DFT results

[MS0] Ir4Pt5 [#139]: electronic DOS in a window of about ±0.4 eV centered on the Fermi energy = 1.353 states/eV per atom
[DFT (LDA)] TaW3S5Se3 [#6], neutral missing S atom (site 5 of 5), 24-atom host supercell (remark: doubtful: the average over energy may be far from the value at the Fermi level itself, and can even change the other way): electronic DOS in a window of about ±0.4 eV centered on the Fermi energy = 0.161 states/eV per atom
[DFT-PBEsol] BaMgGa [#129]: electronic DOS in a window of about ±0.4 eV centered on the Fermi energy = 0.759 states/eV per atom
[vdW-DF] NbMoS3Se [P1]: electronic DOS in a window of about ±0.4 eV centered on the Fermi energy = 0.528 states/eV per atom
[DFT-PBEsol] Ti3CuAl8 [#44], neutral missing Al atom (site 7 of 8), 24-atom host supercell: electronic DOS in a window of about ±0.4 eV centered on the Fermi energy = 0.518 states/eV per atom
[r2SCAN+SOC] Y2AuCu4Ga3 [#115], neutral missing Ga atom (5-fold site), 30-atom host supercell: electronic DOS in a window of about ±0.4 eV centered on the Fermi energy = 0.501 states/eV per atom
[DFT-r2SCAN] Heusler Co2FeSi, Zn atom occupying a Co lattice site, substitution level 1/16: electronic DOS in a window of about ±0.4 eV centered on the Fermi energy = 0.400 states/eV per atom, spin polarisation near the Fermi level = -31.33 %, net spin magnetic moment per cell = 46.74 μ_B, maximum atom-resolved spin moment = 3.154 μ_B
[r2SCAN+D4] SrAu4Sb [#216], neutral missing Sr atom, 24-atom host supercell: electronic DOS in a window of about ±0.4 eV centered on the Fermi energy = 0.366 states/eV per atom